First-principles data

We ran r2SCAN+rVV10 on a free-standing (101)-oriented anatase TiO$_{2}$ film (I41/amd, 6 cation layers thick) (2×1 cell, bare, 2 Lu on Ti sites and 1 O vacancy per 39 Å² cell, dopants in the outermost cation layer) (remark: not checked against measurements) and found that its avg. effective CN of Lu is 4.65, its average Lu bond length is 2.156 Å, its mean Lu Bader charge is 2.12 e, its closest Lu···Lu contact distance is 3.66 Å, its minimum distance between Lu and the oxygen vacancy is 0.82 Å and its avg. bond-vector change (far from dopants) is 0.02 Å.
When a substrate-free ZrO$_{2}$ film with a thickness of 6 cation layers, cut parallel to the (001) plane of the polar Pca21 crystal ([001] polar axis, 1×2 in-plane cell, 2 × (OH⁻ added to the positive side, H⁺ to the negative side), 2 × Zr→Lu substitution and 1 × O vacancy in each 53 Å² cell, dopants at mid-thickness) is calculated with r2SCAN+rVV10 (remark: not checked against measurements; the doped film is only metastable), the avg. effective CN of Lu is 5.8, the average Lu bond length is 2.196 Å, the mean Lu Bader charge is 2.12 e, the closest Lu···Lu contact distance is 3.38 Å, the minimum distance between Lu and the oxygen vacancy is 2.02 Å and the avg. bond-vector change (far from dopants) is 0.14 Å.